Relaxed structures from a DFT study of CHF3 adsorbed on hydroxylated monoclinic HfO2(001), with 7.6 bridging OH per nm²

They can include metastable forms and reference structures, such as a clean host or a free molecule. Learned potentials proposed many of the starting structures, and made any amorphous part.

A slab (CF3H17Hf32O72), relaxed in r2SCAN+rVV10 with the first 36 atoms held:
125
Lattice="10.179 0 0 0 10.3684 0 0 0 28" pbc="T T F"
H 3.292 1.962 5
H 8.381 1.962 5.001
H 3.289 7.146 5
H 8.379 7.145 5
O 3.831 1.323 5.473
O 8.92 1.323 5.473
O 3.829 6.508 5.472
O 8.919 6.507 5.472
H 0.565 0.193 5.641
H 5.654 0.192 5.641
H 0.564 5.377 5.64
H 5.653 5.374 5.643
O 4.339 3.885 5.775
O 9.429 3.885 5.775
O 4.34 9.069 5.774
O 9.429 9.069 5.774
O 1.188 0.791 6.1
O 6.277 0.791 6.099
O 1.187 5.975 6.099
O 6.276 5.973 6.1
Hf 2.993 4.966 6.691
Hf 8.083 4.966 6.691
Hf 2.994 10.15 6.691
Hf 8.083 10.15 6.691
Hf 5.069 2.405 6.925
Hf 10.159 2.406 6.925
Hf 5.069 7.59 6.924
Hf 10.158 7.59 6.924
O 1.733 3.438 7.218
O 6.823 3.437 7.218
O 1.733 8.621 7.218
O 6.823 8.621 7.218
O 3.591 1.225 8.029
O 8.681 1.225 8.029
O 3.591 6.409 8.028
O 8.681 6.409 8.028
O 4.035 3.887 8.312
O 9.123 3.888 8.313
O 4.035 9.072 8.31
O 9.123 9.072 8.311
O 0.814 1.646 8.838
O 5.904 1.643 8.834
O 0.812 6.831 8.837
O 5.904 6.827 8.835
Hf 2.464 2.772 9.202
Hf 7.551 2.772 9.204
Hf 2.463 7.955 9.201
Hf 7.552 7.956 9.203
Hf 4.699 0.217 9.654
Hf 9.788 0.217 9.655
Hf 4.702 5.401 9.657
Hf 9.789 5.402 9.655
O 1.304 4.268 9.936
O 1.297 9.443 9.944
O 6.387 9.442 9.947
O 6.389 4.259 9.951
O 3.129 1.326 10.596
O 8.218 1.328 10.598
O 3.131 6.511 10.597
O 8.218 6.511 10.599
O 3.626 3.837 10.876
O 8.714 3.84 10.88
O 3.621 9.023 10.874
O 8.71 9.021 10.875
O 0.354 0.893 11.536
O 5.453 0.904 11.531
O 0.359 6.081 11.538
O 5.451 6.086 11.539
Hf 2.055 4.944 11.815
Hf 7.151 4.95 11.828
Hf 2.054 10.133 11.816
Hf 7.146 10.133 11.82
Hf 4.296 2.399 12.271
Hf 9.378 2.401 12.272
Hf 4.282 7.583 12.27
Hf 9.373 7.581 12.274
O 0.887 3.471 12.59
O 5.96 3.504 12.626
O 0.859 8.689 12.625
O 5.941 8.697 12.625
O 2.72 1.278 13.168
O 7.802 1.285 13.174
O 2.704 6.462 13.17
O 7.8 6.471 13.177
O 3.181 3.945 13.44
O 3.167 9.131 13.434
O 8.257 9.137 13.434
O 8.272 3.961 13.452
O 5.006 1.756 14.271
O 10.095 1.753 14.269
O 4.976 6.952 14.27
O 10.075 6.957 14.273
Hf 1.684 2.746 14.528
Hf 6.779 2.759 14.546
Hf 1.671 7.947 14.535
Hf 6.755 7.948 14.54
Hf 3.753 0.21 14.787
Hf 8.838 0.21 14.792
Hf 3.75 5.391 14.784
Hf 8.825 5.418 14.825
O 0.511 4.412 15.227
O 5.568 4.399 15.328
O 0.491 9.587 15.335
O 5.571 9.585 15.35
H 1.138 5.101 15.543
O 2.408 1.286 15.717
O 7.485 1.282 15.72
H 6.191 5.038 15.743
O 2.361 6.444 15.711
O 7.401 6.459 15.703
H 1.112 10.198 15.784
H 6.197 10.199 15.789
O 2.914 3.849 16.011
O 8.021 3.841 15.994
O 2.925 9.011 15.984
O 8.022 9.012 15.982
H 3.471 3.189 16.433
H 3.477 8.385 16.458
H 8.536 8.384 16.494
H 8.507 3.231 16.554
F 9.793 6.189 17.201
H 1.436 5.396 17.575
C 0.468 5.529 18.057
F 10.071 4.367 18.364
F 0.552 6.272 19.155

A slab (CF3H17Hf32O72), relaxed in r2SCAN+rVV10 with the first 36 atoms held:
125
Lattice="10.179 0 0 0 10.3684 0 0 0 28" pbc="T T F"
H 3.292 1.962 5
H 8.381 1.962 5.001
H 3.289 7.146 5
H 8.379 7.145 5
O 3.831 1.323 5.473
O 8.92 1.323 5.473
O 3.829 6.508 5.472
O 8.919 6.507 5.472
H 0.565 0.193 5.641
H 5.654 0.192 5.641
H 0.564 5.377 5.64
H 5.653 5.374 5.643
O 4.339 3.885 5.775
O 9.429 3.885 5.775
O 4.34 9.069 5.774
O 9.429 9.069 5.774
O 1.188 0.791 6.1
O 6.277 0.791 6.099
O 1.187 5.975 6.099
O 6.276 5.973 6.1
Hf 2.993 4.966 6.691
Hf 8.083 4.966 6.691
Hf 2.994 10.15 6.691
Hf 8.083 10.15 6.691
Hf 5.069 2.405 6.925
Hf 10.159 2.406 6.925
Hf 5.069 7.59 6.924
Hf 10.158 7.59 6.924
O 1.733 3.438 7.218
O 6.823 3.437 7.218
O 1.733 8.621 7.218
O 6.823 8.621 7.218
O 3.591 1.225 8.029
O 8.681 1.225 8.029
O 3.591 6.409 8.028
O 8.681 6.409 8.028
O 4.033 3.888 8.313
O 9.125 3.888 8.312
O 4.034 9.072 8.311
O 9.124 9.071 8.311
O 0.815 1.644 8.835
O 5.903 1.645 8.837
O 0.815 6.827 8.835
O 5.902 6.831 8.838
Hf 2.462 2.772 9.203
Hf 7.553 2.772 9.202
Hf 2.463 7.955 9.202
Hf 7.553 7.955 9.202
Hf 4.699 0.217 9.655
Hf 9.788 0.217 9.654
Hf 4.699 5.402 9.656
Hf 9.791 5.401 9.657
O 1.299 4.26 9.949
O 6.393 4.267 9.938
O 1.298 9.442 9.946
O 6.388 9.444 9.944
O 3.129 1.327 10.597
O 8.218 1.326 10.596
O 3.128 6.511 10.599
O 8.219 6.511 10.599
O 3.623 3.84 10.878
O 8.715 3.838 10.875
O 3.622 9.02 10.875
O 8.711 9.022 10.875
O 0.363 0.904 11.531
O 5.444 0.892 11.537
O 0.361 6.087 11.539
O 5.446 6.08 11.541
Hf 7.145 4.947 11.816
Hf 2.06 4.951 11.825
Hf 2.055 10.132 11.818
Hf 7.144 10.131 11.817
Hf 4.288 2.4 12.27
Hf 9.383 2.4 12.269
Hf 4.284 7.583 12.275
Hf 9.373 7.583 12.274
O 0.869 3.504 12.623
O 5.97 3.48 12.594
O 0.854 8.695 12.625
O 5.953 8.681 12.622
O 2.709 1.284 13.17
O 7.809 1.278 13.166
O 2.714 6.469 13.177
O 7.791 6.463 13.177
O 8.27 3.947 13.436
O 3.181 3.959 13.449
O 3.169 9.136 13.431
O 8.259 9.131 13.437
O 5 1.762 14.262
O 10.093 1.758 14.27
O 4.987 6.958 14.293
O 10.072 6.951 14.272
Hf 6.773 2.749 14.524
Hf 1.684 2.762 14.543
Hf 1.671 7.947 14.542
Hf 6.761 7.952 14.543
Hf 3.748 0.215 14.784
Hf 8.841 0.214 14.787
Hf 3.736 5.412 14.82
Hf 8.833 5.396 14.787
O 0.475 4.402 15.326
O 5.587 4.39 15.254
O 0.483 9.585 15.348
O 5.592 9.614 15.299
O 2.399 1.29 15.717
O 7.493 1.29 15.714
H 1.097 5.035 15.748
H 6.199 5.011 15.698
O 2.328 6.461 15.707
O 7.474 6.469 15.729
H 1.107 10.196 15.791
H 6.206 10.227 15.754
O 2.917 3.845 15.999
O 8 3.85 16.001
O 2.938 9.021 15.978
O 8.015 9.026 15.994
H 8.544 3.195 16.445
H 8.588 8.386 16.424
H 3.433 3.207 16.497
H 3.47 8.408 16.492
F 4.598 5.835 17.466
F 5.374 7.851 17.654
H 6.544 6.233 17.814
C 5.55 6.59 18.08
F 5.312 6.546 19.386

A slab (CF3H17Hf32O72), relaxed in r2SCAN+rVV10 with the first 36 atoms held:
125
Lattice="10.179 0 0 0 10.3684 0 0 0 28" pbc="T T F"
H 3.292 1.962 5
H 8.381 1.962 5.001
H 3.289 7.146 5
H 8.379 7.145 5
O 3.831 1.323 5.473
O 8.92 1.323 5.473
O 3.829 6.508 5.472
O 8.919 6.507 5.472
H 0.565 0.193 5.641
H 5.654 0.192 5.641
H 0.564 5.377 5.64
H 5.653 5.374 5.643
O 4.339 3.885 5.775
O 9.429 3.885 5.775
O 4.34 9.069 5.774
O 9.429 9.069 5.774
O 1.188 0.791 6.1
O 6.277 0.791 6.099
O 1.187 5.975 6.099
O 6.276 5.973 6.1
Hf 2.993 4.966 6.691
Hf 8.083 4.966 6.691
Hf 2.994 10.15 6.691
Hf 8.083 10.15 6.691
Hf 5.069 2.405 6.925
Hf 10.159 2.406 6.925
Hf 5.069 7.59 6.924
Hf 10.158 7.59 6.924
O 1.733 3.438 7.218
O 6.823 3.437 7.218
O 1.733 8.621 7.218
O 6.823 8.621 7.218
O 3.591 1.225 8.029
O 8.681 1.225 8.029
O 3.591 6.409 8.028
O 8.681 6.409 8.028
O 4.034 3.887 8.312
O 9.123 3.887 8.311
O 4.035 9.072 8.311
O 9.122 9.072 8.315
O 0.814 1.644 8.836
O 5.905 1.642 8.834
O 0.815 6.827 8.834
O 5.904 6.828 8.835
Hf 2.463 2.771 9.202
Hf 7.552 2.772 9.203
Hf 2.463 7.955 9.201
Hf 7.551 7.956 9.204
Hf 4.703 0.216 9.657
Hf 9.788 0.219 9.656
Hf 4.698 5.402 9.654
Hf 9.789 5.402 9.654
O 1.296 4.256 9.947
O 6.386 4.258 9.946
O 1.3 9.447 9.941
O 6.39 9.443 9.952
O 3.131 1.326 10.598
O 8.218 1.328 10.6
O 3.13 6.512 10.595
O 8.218 6.512 10.598
O 3.62 3.839 10.876
O 8.711 3.839 10.875
O 3.627 9.022 10.874
O 8.711 9.025 10.886
O 0.361 0.903 11.535
O 5.454 0.902 11.536
O 0.36 6.086 11.53
O 5.452 6.089 11.531
Hf 2.054 4.947 11.818
Hf 7.144 4.949 11.818
Hf 2.053 10.128 11.817
Hf 7.151 10.136 11.829
Hf 4.278 2.394 12.271
Hf 9.379 2.402 12.274
Hf 4.296 7.588 12.27
Hf 9.375 7.58 12.274
O 0.856 3.514 12.632
O 5.94 3.51 12.623
O 0.869 8.675 12.606
O 5.965 8.688 12.628
O 2.697 1.277 13.171
O 7.807 1.285 13.179
O 2.725 6.46 13.164
O 7.796 6.469 13.174
O 3.168 3.942 13.441
O 8.254 3.951 13.431
O 3.176 9.127 13.431
O 8.276 9.141 13.47
O 4.984 1.758 14.257
O 10.079 1.768 14.278
O 5.008 6.946 14.276
O 10.099 6.923 14.254
Hf 6.753 2.758 14.528
Hf 1.688 7.928 14.521
Hf 1.675 2.763 14.555
Hf 6.767 7.957 14.556
Hf 3.733 0.215 14.788
Hf 8.839 0.233 14.822
Hf 3.752 5.396 14.788
Hf 8.837 5.396 14.786
O 5.571 4.396 15.338
O 0.489 9.546 15.277
O 5.564 9.595 15.328
O 0.479 4.401 15.35
O 7.382 1.249 15.702
O 2.407 1.306 15.724
O 2.403 6.471 15.712
O 7.513 6.495 15.724
H 6.191 10.27 15.681
H 1.103 5.012 15.793
H 6.194 4.989 15.804
H 1.073 10.102 15.825
O 8.005 3.827 15.966
O 2.922 3.856 16
O 2.908 9.028 15.988
O 8.012 9.05 16.05
H 8.58 8.359 16.404
H 3.451 3.202 16.463
H 3.433 8.386 16.471
H 8.493 3.261 16.567
F 9.692 0.903 17.177
H 7.891 0.338 17.881
C 8.779 0.872 18.209
F 8.519 2.144 18.521
F 9.383 0.293 19.238
